Computed values

We ran r2SCAN+U on CoAs2O6 in P-31m and found that its minimum site-exchange energy of two unlike atoms is 4.30 eV.
When Ag2CuAsSe4 in I-4 is calculated with r2SCAN, the minimum site-exchange energy of two unlike atoms is 0.11 eV.